DFT-r2SCAN predicts that an excess hydrogen atom in a-W2C (one cell, deepest site, nearby atoms: W (2.04, 2.05, 2.12, 2.12, 2.18 Å)) (remark: a learned potential made the glass) has a Bader charge of H of -0.47 e, a rough partial volume of H of 1.2 Å³ and a largest displacement of a host atom (one of W) of 0.06 Å.